First-principles data

Calculations on an O atom (bonded to 1 In and 2 Ga; 2.67 Å from the defect) (the higher in shift of 2 such) at interstitial H (charge +1; as a hydroxyl; nearest metals Ga at 2.4 Å, Ga at 2.5 Å, In at 2.5 Å, Ga at 2.7 Å and Ga at 3.3 Å) in a-In-Ga-O (cation ratio In:Ga = 1:5) with DFT-r2SCAN (remark: not checked against measurements; a learned potential made the glass; without the cell's charged background, about 0.2 eV higher per unit of positive charge; with the core hole its sign may differ) yield an O 1s binding energy shift without final-state effects, relative to the O average in the defect-free film of 0.54 eV and an initial-state O 1s core-level binding energy shift relative to the same atom in the defect-free structure of 0.04 eV.